First-principles data

Crystal & Symmetry & Case & Method & Remark & Result \\
\hline
Ti2AlSi3 & Amm2 & (001) surface & RPBE & on the second side of (001), next to Si and Ti & barrier to splitting adsorbed N2 in RPBE 1.80 eV; barrier to splitting gaseous N2 in RPBE 1.57 eV; energy of N2's fragments side by side in RPBE -0.29 eV; transition-state energy for splitting N2 in RPBE 1.571 eV \\
cubic In$_8$Sr$_{19}$N$_7$ & Fm$\bar{3}$m & (111) slab & RPBE & on the Sr2In side of (111), next to In and Sr & barrier to splitting adsorbed N2 in RPBE 1.97 eV; barrier to splitting gaseous N2 in RPBE 1.57 eV; transition-state energy for splitting N2 in RPBE 1.575 eV \\
tetragonal Ti$_4$HfN$_4$ & I4/m & (001) slab & RPBE & on (001), next to Hf and Ti & barrier to splitting adsorbed N2 in RPBE 0.64 eV; energy of N2's fragments side by side in RPBE -0.79 eV \\
hexagonal SnMgNa$_2$ & P6$_3$/mmc & (0001) slab & RPBE & on (0001), next to Mg, Na and Sn & barrier to splitting adsorbed N2 in RPBE 3.88 eV; barrier to splitting gaseous N2 in RPBE 3.80 eV; energy of N2's fragments side by side in RPBE 2.18 eV; transition-state energy for splitting N2 in RPBE 3.802 eV \\
tetragonal Ga$_8$RuSc$_2$ & P4/mmm & (113) slab & RPBE & on (113), next to Ga, Ru and Sc & barrier to splitting adsorbed N2 in RPBE 2.45 eV; energy of N2's fragments side by side in RPBE 0.12 eV; transition-state energy for splitting N2 in RPBE 1.937 eV \\
tetragonal ReZr$_{10}$Sb$_5$ & I422 & (100) slab & RPBE & on (100), next to Zr & barrier to splitting adsorbed N2 in RPBE 0.94 eV; energy of N2's fragments side by side in RPBE -4.74 eV; transition-state energy for splitting N2 in RPBE -1.772 eV \\
tetragonal AlNi$_6$Co & P4/mmm & (112) slab & RPBE & on (112), next to Co and Ni & barrier to splitting adsorbed N2 in RPBE 2.21 eV; barrier to splitting gaseous N2 in RPBE 1.99 eV; energy of N2's fragments side by side in RPBE 0.97 eV; transition-state energy for splitting N2 in RPBE 1.987 eV \\
orthorhombic ZnCo$_2$Zr$_2$ & Immm & (112) slab & RPBE & on (112), next to Co and Zr & barrier to splitting adsorbed N2 in RPBE 0.63 eV; barrier to splitting gaseous N2 in RPBE 0.12 eV; energy of N2's fragments side by side in RPBE -2.03 eV \\
hexagonal Ag$_5$Ba & P6/mmm & (10$\bar{1}$0) slab & RPBE & on the BaAg side of (10−10), next to Ag and Ba & barrier to splitting adsorbed N2 in RPBE 3.66 eV; barrier to splitting gaseous N2 in RPBE 3.57 eV; energy of N2's fragments side by side in RPBE 3.33 eV; transition-state energy for splitting N2 in RPBE 3.568 eV \\
hexagonal SnHf$_3$N$_2$ & P6$_3$/mmc & (0001) slab & RPBE & on the Hf side of (0001), next to Hf & barrier to splitting adsorbed N2 in RPBE 0.49 eV; energy of N2's fragments side by side in RPBE -5.58 eV \\
FeCo6Al5 & Cmmm & (010) surface & RPBE & on (010), next to Al and Co & barrier to splitting adsorbed N2 in RPBE 2.42 eV; barrier to splitting gaseous N2 in RPBE 2.07 eV; energy of N2's fragments side by side in RPBE 0.40 eV; transition-state energy for splitting N2 in RPBE 2.075 eV \\
tetragonal CoV$_2$Ti$_2$ & I4/mmm & (110) slab & RPBE & on (110), next to Ti and V & barrier to splitting adsorbed N2 in RPBE 0.75 eV; energy of N2's fragments side by side in RPBE -5.24 eV \\
orthorhombic NiSr$_2$Ge$_3$ & Fmmm & (111) slab & RPBE & on (111), next to Ge and Sr & barrier to splitting adsorbed N2 in RPBE 2.53 eV; barrier to splitting gaseous N2 in RPBE 2.42 eV; energy of N2's fragments side by side in RPBE 1.42 eV; transition-state energy for splitting N2 in RPBE 2.415 eV \\
tetragonal Ni$_4$Co$_3$ & I4/mmm & (107) slab & RPBE & on (107), next to Co & barrier to splitting adsorbed N2 in RPBE 2.07 eV; barrier to splitting gaseous N2 in RPBE 1.90 eV; energy of N2's fragments side by side in RPBE 1.39 eV; transition-state energy for splitting N2 in RPBE 1.896 eV \\
orthorhombic Au$_3$RhLa$_4$ & Pmm2 & (001) slab & RPBE & on the first side of (001), next to Au and La & barrier to splitting adsorbed N2 in RPBE 1.42 eV; barrier to splitting gaseous N2 in RPBE 1.07 eV; energy of N2's fragments side by side in RPBE -0.75 eV; transition-state energy for splitting N2 in RPBE 1.073 eV \\
cubic Ga$_4$Ni$_4$Pr$_3$ & I$\bar{4}$3m & (211) slab & RPBE & on the Pr side of (211), next to Ga and Pr & barrier to splitting adsorbed N2 in RPBE 1.25 eV; barrier to splitting gaseous N2 in RPBE 0.63 eV; energy of N2's fragments side by side in RPBE -1.04 eV; transition-state energy for splitting N2 in RPBE 0.633 eV \\
orthorhombic NiMn$_3$P$_2$ & Pmc2$_1$ & (102) slab & RPBE & on the second side of (102), next to Mn, Ni and P & barrier to splitting adsorbed N2 in RPBE 2.42 eV; barrier to splitting gaseous N2 in RPBE 2.22 eV; energy of N2's fragments side by side in RPBE 0.66 eV; transition-state energy for splitting N2 in RPBE 2.224 eV \\
orthorhombic ZnSr & Pnma & (101) slab & RPBE & on (101), next to Sr and Zn & barrier to splitting adsorbed N2 in RPBE 1.15 eV; barrier to splitting gaseous N2 in RPBE 1.04 eV; energy of N2's fragments side by side in RPBE -0.78 eV; transition-state energy for splitting N2 in RPBE 1.043 eV \\
WC-type osmium monoboride & - & (10$\bar{1}$0) slab & RPBE & on the Os side of (10−10), next to Os & barrier to splitting adsorbed N2 in RPBE 1.92 eV; barrier to splitting gaseous N2 in RPBE 1.28 eV; energy of N2's fragments side by side in RPBE 0.66 eV; transition-state energy for splitting N2 in RPBE 1.282 eV \\
FeCo3Al2 & P4/mmm & (110) surface & RPBE & on (110), next to Co and Fe & barrier to splitting adsorbed N2 in RPBE 2.12 eV; barrier to splitting gaseous N2 in RPBE 1.65 eV; transition-state energy for splitting N2 in RPBE 1.651 eV \\
tetragonal PtW & P4/mmm & (101) slab & RPBE & on (101), next to Pt and W & barrier to splitting adsorbed N2 in RPBE 1.79 eV; barrier to splitting gaseous N2 in RPBE 1.27 eV; energy of N2's fragments side by side in RPBE -0.97 eV; transition-state energy for splitting N2 in RPBE 1.27 eV \\
Mn2VGe & Fm-3m & (110) surface & RPBE & on (110), next to Mn and V & barrier to splitting adsorbed N2 in RPBE 1.27 eV; barrier to splitting gaseous N2 in RPBE 0.21 eV; energy of N2's fragments side by side in RPBE -0.41 eV; transition-state energy for splitting N2 in RPBE 0.212 eV \\
Mo3Al2C & P4132 & (110) surface & RPBE & on (110), next to Al and Mo & barrier to splitting adsorbed N2 in RPBE 0.96 eV; barrier to splitting gaseous N2 in RPBE 0.28 eV; energy of N2's fragments side by side in RPBE -2.18 eV; transition-state energy for splitting N2 in RPBE 0.277 eV \\
hexagonal GaZr$_4$N$_2$ & P6$_3$/mmc & (0001) slab & RPBE & on (0001), next to Zr & barrier to splitting adsorbed N2 in RPBE 0.70 eV; energy of N2's fragments side by side in RPBE -4.67 eV \\
monoclinic Ir$_3$Ru$_2$ & C2/c & (20$\bar{1}$) slab & RPBE & on (20−1), next to Ir and Ru & barrier to splitting adsorbed N2 in RPBE 2.50 eV; barrier to splitting gaseous N2 in RPBE 2.15 eV; energy of N2's fragments side by side in RPBE 0.89 eV; transition-state energy for splitting N2 in RPBE 2.151 eV \\
hexagonal AgMgDy & P$\bar{6}$2m & (11$\bar{2}$1) slab & RPBE & on the MgAg side of (11−21), next to Ag, Dy and Mg & barrier to splitting adsorbed N2 in RPBE 0.30 eV; energy of N2's fragments side by side in RPBE -2.20 eV \\
orthorhombic NiMoB$_2$ & Pnma & (001) slab & RPBE & on (001), next to B, Mo and Ni & barrier to splitting adsorbed N2 in RPBE 3.21 eV; barrier to splitting gaseous N2 in RPBE 2.70 eV; energy of N2's fragments side by side in RPBE 2.20 eV; transition-state energy for splitting N2 in RPBE 2.703 eV \\
orthorhombic Sn$_8$Mn$_{11}$ & Pnma & (100) slab & RPBE & on the Mn side of (100), next to Mn & barrier to splitting adsorbed N2 in RPBE 1.11 eV; barrier to splitting gaseous N2 in RPBE 0.60 eV; energy of N2's fragments side by side in RPBE -0.54 eV; transition-state energy for splitting N2 in RPBE 0.598 eV \\
hexagonal tantalum digermanide & P6$_2$22 & (11$\bar{2}$1) slab & RPBE & on (11−21), next to Ge and Ta & barrier to splitting adsorbed N2 in RPBE 1.75 eV; barrier to splitting gaseous N2 in RPBE 1.07 eV; energy of N2's fragments side by side in RPBE -0.84 eV; transition-state energy for splitting N2 in RPBE 1.072 eV \\